Computed values

α-cristobalite SiO2(101) with 4.9 single silanols per nm², band of the O-H stretch of OH bonded to Hf and Si (one mode per cell) at the reacting site before the step Hf-O-H* + SiMe3(NMe2) → Hf-O-SiMe3* + HNMe2 (earlier: HfCl4 binds at O-H and loses Cl as HCl, then H2O replaces the grafted group's Cl with OH, releasing HCl (three times)), 1.6 nm² cell
functional: PBEsol
remark: such values missed their lab check in r2SCAN+rVV10
harmonic vibrational wavenumber ν̃: 3540 1/cm